{"formula": "(V_O + H) near the interface of polar-oriented GaN with overlying SiO2", "case": "N-face (000-1) GaN/a-SiO2 interface 2, 1.4 Å into the SiO2", "xc": "r²SCAN", "remark": "one site in one model; includes a wider rearrangement of the stack; the passivant doesn't stay bonded at the defect; a nearby site is lower; a lower state of another sort isn't counted; not checked against measurements", "H passivation (binding) energy vs. interstitial H at 3.9 Å depth in amorphous SiO2, EF − EV = 0 in GaN, positive if bound [eV]": -1.48, "H dissociation energy to an interstitial site 3.9 Å into a-SiO2, midgap EF of GaN (positive if bound) [eV]": -1.48}
{"formula": "an O vacancy with added H near the interface of amorphous HfO2 on amorphous SiO2 (model 2)", "case": "0.3 Å into the amorphous HfO2 from interface 1", "xc": "r²SCAN", "remark": "one site in one model; not checked against measurements", "binding energy (positive if bound) relative to interstitial H 3.9 Å into the amorphous SiO2, Fermi level at the CBM of amorphous HfO2 [eV]": 0.19}